Computed values

| Crystal | Symmetry | Case | Functional | Result |
|---|---|---|---|---|
| InAlSb2 | Pmn21 | - | r2SCAN meta-GGA | lowest Γ-point phonon frequency excluding acoustic modes (imaginary reported as negative) 32.96 cm-1; average lattice thermal conductivity at room temperature 13.18 W/m-K; orientation-averaged phonon thermal conductivity at room temperature for isotopically pure material 13.30 W/m-K |
| cubic barium aluminum niobate (Ba2AlNbO6) | Fm-3m | - | SevenNet-l3i5 (machine-learned potential) | lowest Γ-point phonon frequency excluding acoustic modes (imaginary reported as negative) 129.1 cm-1 |
| monoclinic SnHf4O9 | C2 | - | DFT (PBEsol) | lowest Γ-point phonon frequency excluding acoustic modes (imaginary reported as negative) -35.91 cm-1; average ε∞ 4.199; directionally averaged long-wavelength refractive index 2.049 |
| trigonal Ti2Sn3S7Se3 | P3m1 | uniaxially strained by -1.5% along [11-20] | r2SCAN+D3(BJ) | lowest Γ-point phonon frequency excluding acoustic modes (imaginary reported as negative) 14.66 cm-1 |
| rhombohedral ordered Ga0.6Al0.4P0.6Sb0.4 | R3m | - | PET-OMAD-S (machine-learned potential) | lowest Γ-point phonon frequency excluding acoustic modes (imaginary reported as negative) 40.15 cm-1; average lattice thermal conductivity at room temperature 14.53 W/m-K; κ_lat ⊥ c at room temperature 17.38 W/m-K; orientation-averaged phonon thermal conductivity at room temperature for isotopically pure material 14.78 W/m-K |
| Sr2IrCd | Cm | +0.75% biaxial strain in the (001) plane | DFT (PBEsol) | lowest Γ-point phonon frequency excluding acoustic modes (imaginary reported as negative) 78.96 cm-1 |
| cubic TiNiCuAl | F-43m | at 8 gigapascals | optB88-vdW | lowest Γ-point phonon frequency excluding acoustic modes (imaginary reported as negative) 146.2 cm-1 |
| orthorhombic MgY2Ni2 | Immm | at 1.5 gigapascals | PET-OMat-S (machine-learned potential) | lowest Γ-point phonon frequency excluding acoustic modes (imaginary reported as negative) 126.1 cm-1 |
| Be2CdZn2S5 | R3m | - | SevenNet-l3i5 (machine-learned potential) | lowest Γ-point phonon frequency excluding acoustic modes (imaginary reported as negative) 42.79 cm-1 |
| Rh7Sn | Fm-3m | - | HSE06 hybrid DFT | lowest Γ-point phonon frequency excluding acoustic modes (imaginary reported as negative) 108.3 cm-1 |
| hexagonal AgCuSi | P-6m2 | - | DFT (PBEsol) | lowest Γ-point phonon frequency excluding acoustic modes (imaginary reported as negative) 73.22 cm-1 |
| SrAg2SiS4 | I222 | - | DFT (PBEsol) | lowest Γ-point phonon frequency excluding acoustic modes (imaginary reported as negative) 51.69 cm-1 |